BEEF-vdW gives a 2D sheet of In2S2Se an ionization potential (IP) of 6.8 eV.